TASK predicts that an N dangling bond (backed by two Si) with added F near the interface of Si$_{3}$N$_{4}$ on the polar faces of GaN (1.8 Å into the amorphous Si3N4 from interface 2, the N face, (000-1), of GaN against Si3N4) (remark: one site in one model; shallow levels aren't counted; a lower structure may be missing; the passivant doesn't stay bonded at the defect; the defect moves or rebonds away from this site; the carrier is trapped on other atoms nearby) has a stable charge with the Fermi level at the VBM of GaN of 1 e and a stable charge with the Fermi level at the CBM of GaN of -2 e.